DFT (LDA) predicts that AgAs2 in Pnnm, #58 (remark: doubtful: it relaxed to a cell whose proportions differ from the given one's by over 8%) has a density of states within about 0.2 eV of the Fermi level of 0.327 states/eV per atom, a shear modulus (Hill average) of 16.43 GPa, a Young's modulus (Hill average) of 45.57 GPa, a Poisson's ratio (Hill average) of 0.387, a longitudinal speed of sound in a polycrystal of 3.588 km/s and a transverse speed of sound in a polycrystal of 1.543 km/s.

DFT-PBEsol predicts that FeCoPtNi in Pmmm (+0.75% uniaxial strain along [010]) has a density of states within about 0.2 eV of the Fermi level of 0.730 states/eV per atom, a spin polarisation near the Fermi level of -42.20 %, a largest spin moment on one atom of 2.837 μB, an energy relative to the unstrained cell of 0.329 meV/atom and a uniaxial stress, positive in tension of 1.355 GPa.

RPBE gives BaSrPb2O6 in P4/mmm, #123 (remark: doubtful) a density of states within about 0.2 eV of the Fermi level of 0.100 states/eV per atom.

PBE+D3(BJ) predicts that Cu2PbP2Cl2 in Fmm2, #42 has a density of states within about 0.2 eV of the Fermi level of 0.431 states/eV per atom.

DFT-PBEsol predicts that HfVO4 in I-4m2, #119 has a density of states within about 0.2 eV of the Fermi level of 0.558 states/eV per atom, a spin polarisation near the Fermi level of 95.45 % and a largest spin moment on one atom of 0.987 μB.

DFT-PBE gives zirconium(IV) selenide in Fm-3m, #225 (remark: doubtful) a density of states within about 0.2 eV of the Fermi level of 0.471 states/eV per atom.

DFT-PBE gives cadmium tin nitride in P3m1, #156 (with the lattice vectors of ZnSnN2) a density of states within about 0.2 eV of the Fermi level of 0.153 states/eV per atom and a mean Fermi velocity of 1.902 10⁵ m/s.

DFT-PBE predicts that Li4Tl2CTe in R-3m, #166 (with the lattice vectors of Li4Tl2CSe) has a density of states within about 0.2 eV of the Fermi level of 0.271 states/eV per atom.

DFT-r2SCAN predicts that ZrNbC2 in P4/mmm, #123 has a density of states within about 0.2 eV of the Fermi level of 0.298 states/eV per atom and a mean Fermi velocity of 7.087 10⁵ m/s.

SCAN predicts that Hf3ZrN2 in Amm2 (+1.5% biaxial strain in the (100) plane) has a density of states within about 0.2 eV of the Fermi level of 0.421 states/eV per atom.

PBE+D3(BJ) predicts that VPtS4 in C2/m (on the lattice of VPtSe4) has a density of states within about 0.2 eV of the Fermi level of 0.446 states/eV per atom, a spin polarisation near the Fermi level of 70.44 % and a largest spin moment on one atom of 1.194 μB.

DFT (LDA) predicts that Li2NiAs2 in Cmcm has a density of states within about 0.2 eV of the Fermi level of 0.246 states/eV per atom.

MS2 gives ordered Ta0.5Nb0.5P in P4/mmm, #123 (remark: doubtful) a density of states within about 0.2 eV of the Fermi level of 0.733 states/eV per atom and a mean Fermi velocity of 6.230 10⁵ m/s.

PBE+D3(BJ) predicts that VSSe in P-6m2, #187 (with the lattice vectors of MoSSe) has a density of states within about 0.2 eV of the Fermi level of 0.496 states/eV per atom, a spin polarisation near the Fermi level of -17.66 % and a largest spin moment on one atom of 0.773 μB.

rev-vdW-DF2 predicts that AuO2F6 in P-1, #2 (under 4 GPa) has a density of states within about 0.2 eV of the Fermi level of 0.876 states/eV per atom.

PBE+rVV10L predicts that LuNbSe4 in P-6m2, #187 has a density of states within about 0.2 eV of the Fermi level of 1.063 states/eV per atom.